Calculated properties

When an F atom (in F5W; bonded to W; 1.9 Å above the adsorbate-free surface's top heavy atom; one of 2 alike) of the adsorbed product of the step WF6 → WF5* + F* on bare monoclinic HfO2(-111) (coverage 0.76 per nm²) is calculated with r²SCAN on r²SCAN+rVV10 geometries (remark: the product may have lower forms; less sure, as electrons probably drifted into a level that the hole pulls down), the F Bader charge (core-hole state, incl. hole charge) is 0.04 e and the change in adsorbate Bader electron population from the ground state to the core-hole state (overestimates electron transfer) is 0.32.